4H-SiC:Pb (P63mc, [Pb] = 1.3×10²¹ cm⁻³, 2.78% of C sites), ordered neutral h-site dopants, 4 Si neighbors, undoped-host lattice (r2SCAN), site sym. 3m, w/o SOC; HSE06 on r²SCAN geometries (remark: not checked against measurements; another form is close in energy, and other methods may prefer it); host-band free-carrier density normalised to the dopant density 0.00
4H-SiC:Se (P63mc, [Se] = 3.0×10²¹ cm⁻³, 6.25% of Si sites), r2SCAN cell dimensions of the dopant-free crystal, periodic neutral dopants, k site 4-fold coordinated by C, local point group m, spin-orbit effects excluded; r²SCAN (remark: not checked against measurements; another form is close in energy, and other methods may prefer it; one dopant per cell can't show mixed charge states); host-band free-carrier density normalised to the dopant density 0.00
O-doped GaAlAs2 (P-4m2, 3.12% of As sites substituted, 6.8×10²⁰ cm⁻³), ordered alloy, periodic neutral dopants, undoped r2SCAN lattice parameters, site sym. m, w/o SOC; r²SCAN (remark: not checked against measurements; another form is close in energy, and other methods may prefer it; one dopant per cell can't show mixed charge states); host-band free-carrier density normalised to the dopant density 0.00
α-Ga2O3 (R-3c) doped with Ti on 3.12% of the Ga sites (1.3×10²¹ cm⁻³), neutral dopants repeated periodically, r2SCAN lattice constants of the undoped host, site symmetry 1, SOC neglected; HSE06 on r²SCAN geometries (remark: not checked against measurements; another form is close in energy, and other methods may prefer it; one dopant per cell can't show mixed charge states); host-band free-carrier density normalised to the dopant density 0.00
P-3m1 HfS2 doped with 6.2×10^20 cm^-3 Ta on Hf sites (4.17% substitution), bulk layered crystal, periodic neutral dopants, undoped r2SCAN+rVV10 lattice, site symmetry -3m, no SOC; LAK on r²SCAN+rVV10 geometries (remark: not checked against measurements; another form is close in energy, and other methods may prefer it; one dopant per cell can't show mixed charge states); host-band free-carrier density normalised to the dopant density 0.00
InGaZnO4:Pb (R3m, 11.1% substitution on the Zn site, [Pb] = 1.4×10²¹ cm⁻³), periodically doped crystal, Ga and Zn segregated by layer, neutral dopants, cell held at the pristine r2SCAN size and shape, no spin-orbit interaction; LAK on r²SCAN geometries (remark: not checked against measurements; one dopant per cell can't show mixed charge states); host-band free-carrier density normalised to the dopant density 0.00
Zn2SnO4 (P4122):Ge_Zn 12.5%, 3.1×10²¹ cm⁻³, dopants: neutral and periodic, site neighbors: 4 O, lattice: undoped r2SCAN, site symmetry: 2, SOC: off; r²SCAN (remark: not checked against measurements; another form is close in energy, and other methods may prefer it; one dopant per cell can't show mixed charge states); host-band free-carrier density normalised to the dopant density 0.00
orthorhombic Pmc2₁ MgZnO2 with Sn at 2.6×10²¹ cm⁻³ on 12.5% of Mg sites, ordered alloy supercell, periodic charge-neutral doping, pristine r2SCAN lattice constants, SOC not included; r²SCAN (remark: not checked against measurements; the host is distorted throughout the cell; one dopant per cell can't show mixed charge states); host-band free-carrier density normalised to the dopant density 0.00
Nb-substituted rutile GeO2 (P42/mnm) ([Nb] = 7.5×10²⁰ cm⁻³, 2.08% of Ge sites), regularly spaced neutral dopants, constrained to the pristine r2SCAN cell, no SO coupling; r²SCAN (remark: not checked against measurements; one dopant per cell can't show mixed charge states); host-band free-carrier density normalised to the dopant density 0.00
InSb (space group F-43m) doped with 4.5×10²⁰ cm⁻³ Bi occupying 3.12% of the Sb sublattice, without spin-orbit coupling, r2SCAN+rVV10 cell size and shape kept as before doping, periodically spaced neutral dopants; r²SCAN (remark: not checked against measurements); host-band free-carrier density normalised to the dopant density 0.00
InAs (space group F-43m) doped with 2.8×10²⁰ cm⁻³ Y occupying 1.56% of the In sublattice, without spin-orbit coupling, r2SCAN+rVV10 cell size and shape kept as before doping, periodically spaced neutral dopants; LAK on r²SCAN geometries (remark: not checked against measurements); host-band free-carrier density normalised to the dopant density 0.00
AlAs (space group F-43m) doped with 6.8×10²⁰ cm⁻³ O occupying 3.12% of the As sublattice, periodic dopant array, charge state q = 0, cell fixed to the undoped r2SCAN lattice, local symmetry 3m, no SOC; LAK on r²SCAN geometries (remark: not checked against measurements; one dopant per cell can't show mixed charge states); host-band free-carrier density normalised to the dopant density 0.00
anatase TiO2:Hf (I41/amd) with Hf_Ti on 6.25% of Ti sites, 1.8×10²¹ cm⁻³, regularly spaced neutral dopants, constrained to the pristine r2SCAN cell, no SO coupling; r²SCAN (remark: not checked against measurements); host-band free-carrier density normalised to the dopant density 0.00
Pb-substituted AlN (P63mc, Al-site dopant fraction 2.78%, dopant concentration 1.3×10²¹ cm⁻³), regularly spaced neutral dopants, constrained to the pristine r2SCAN cell, no SO coupling; LAK on r²SCAN geometries (remark: not checked against measurements; one dopant per cell can't show mixed charge states); host-band free-carrier density normalised to the dopant density 0.00
Ge-substituted AlN (P63mc, Al-site dopant fraction 2.78%, dopant concentration 1.3×10²¹ cm⁻³), regularly spaced neutral dopants, constrained to the pristine r2SCAN cell, no SO coupling; TASK on r²SCAN geometries (remark: not checked against measurements; one dopant per cell can't show mixed charge states); host-band free-carrier density normalised to the dopant density 0.00
4H-SiC (P63mc) with S on 6.25% of the Si sites (3.0×10²¹ cm⁻³), periodic array of neutral dopants, site beside 4 C (quasi-cubic), at the undoped r2SCAN lattice, site symmetry m, no spin-orbit coupling; LAK on r²SCAN geometries (remark: not checked against measurements; one dopant per cell can't show mixed charge states); host-band free-carrier density normalised to the dopant density 0.00